SrAuP [P-6m2]
functional: r2SCAN
total magnetic moment per atom: 0.00 μ_B/atom

CaSO4·2H2O [#15]
functional: r2SCAN
total magnetic moment per atom: 0.00 μ_B/atom

BaMn2AcO6 [Fm-3m]
functional: r2SCAN+U
total magnetic moment per atom: 0.70 μ_B/atom

Pb2YSbO6 [C2/c]
functional: r2SCAN
total magnetic moment per atom: 0.00 μ_B/atom

Hf2N2Ni [#139]
functional: r2SCAN
total magnetic moment per atom: 0.00 μ_B/atom

AsCl5Mn4 [#25]
functional: r2SCAN+U+rVV10
total magnetic moment per atom: 0.00 μ_B/atom

Ni3RhTh4 [#11]
functional: PBEsol
total magnetic moment per atom: 0.00 μ_B/atom

yttrium hafnate (Y2Hf2O7) [#1]
functional: r2SCAN
total magnetic moment per atom: 0.00 μ_B/atom

AcPTe [#11]
functional: HSE06
total magnetic moment per atom: 0.00 μ_B/atom

LaTh3 [#221]
functional: r2SCAN
total magnetic moment per atom: 0.00 μ_B/atom

MnN2U2 [#139]
functional: r2SCAN
total magnetic moment per atom: 0.43 μ_B/atom

CoFe3O6 [#2]
functional: r2SCAN+U
total magnetic moment per atom: 0.10 μ_B/atom

Ca2MoO6Ta [#11]
functional: r2SCAN+U
total magnetic moment per atom: 0.00 μ_B/atom

Ba2Bi3F13 [#1]
functional: PBE
total magnetic moment per atom: 0.00 μ_B/atom

Li7O2N [Immm]
functional: PBE
total magnetic moment per atom: 0.00 μ_B/atom

IrBe3 [Pm-3n]
functional: PBE
total magnetic moment per atom: 0.00 μ_B/atom